formula  symmetry  method  elastic-constant Debye temperature TD [K]
RbAgTe (rubidium silver telluride)  P6_3/mmc, no. 194  PBEsol  175.5
LuInO2F2  Pc, no. 7  SevenNet-0 (machine-learned potential)  349.6